First-principles data

Compound, Symmetry, Case, Method, Remark, Bulk modulus B [GPa], expt.
SiGe, No. 51, -, PET-MAD-S 1.6 (machine-learned potential), -, 78, -
NbWMoSe6, No. 156, on the lattice of NbWMoS6, rVV10, -, 109, -
PbZrO3, No. 148, -, DFT-PBEsol, -, 42, PbZrO3 (Pbam): bulk modulus 102 GPa
C16H4I4N4, No. 2, -, rVV10, -, 20, -
LiRa2ReO6, No. 225, -, PET-MAD-S 1.6 (machine-learned potential), -, 54, -
Ir2CuAl, No. 123, -, vdW-DF-C09, -, 260, -
SrCu4Sn2, I4/mcm, -, PET-OMat-S (machine-learned potential), -, 76, -
Zr2CdAl, No. 123, -, SevenNet-l3i5 (machine-learned potential), -, 91, -
ZnSe, No. 160, -, Stillinger-Weber (force field), -, 63, "ZnSe (zincblende, F-43m): bulk modulus 62.4 GPa"
AlTa2W8, C2/m, -, DFT-r2SCAN, -, 270, -
Hf2NbGa2, No. 127, -, DFT-PBEsol, -, 146, -
Pd7Pb, No. 225, -, DFT-r2SCAN, -, 165, -
InAsS, No. 12, on the lattice of InSbS, rev-vdW-DF2, -, 9, -
TaRuCo2, No. 139, -, PET-OMat-S (machine-learned potential), -, 231, -
ScGaGe, No. 63, on the lattice of ScSiGe, DFT-HSE06, -, 101, -
SrRu2Sn2, I4/mmm, -, MACE-MPA-0 (machine-learned potential), -, 92, -
Zn2SeO, P-4m2, -, PBEsol+U+D4, -, 97, -
V4Pt, No. 69, at 12 GPa, DFT-PBEsol, -, 270, -
In2Ga2NSb3, R-3m, -, DFT-PBEsol, -, 71, -
BaSrGe2Se4, No. 10, on the lattice of BaSrSn2Se4, DFT-r2SCAN, -, 33, -
Cu2Cr3NbS8, No. 166, -, DFT-r2SCAN, -, 97, -
Cr3Se4, P-1, -, PET-OMat-S (machine-learned potential), doubtful, 52, -
Sn3SiO8, No. 21, -, SevenNet-l3i5+D3(BJ) (machine-learned potential), -, 161, -
MgCd3SeTe3, No. 160, -, DFT-PBEsol, -, 42, -
Rh4AuCd3, No. 123, -, PET-OMat-S (machine-learned potential), -, 144, -
LiScSe2, No. 156, -, PET-OMat-S (machine-learned potential), -, 42, -
AuCu3-type YSn3, -, -, MACE-MPA-0 (machine-learned potential), -, 60, -
ScMnPb, P4/nmm, -, DFT-PBEsol, -, 85, -
Nb4Ga2GeC, No. 164, -, SevenNet-l3i5 (machine-learned potential), doubtful: it relaxed to a cell whose proportions differ from the given one's by over 8%, 159, -
MgCuP, No. 129, -, DFT-PBEsol, -, 100, -
L12-ordered CrPt3, -, -, DFT-HSE06, -, 208, -
PtFeCo6, No. 65, -, PET-OMat-S (machine-learned potential), -, 176, -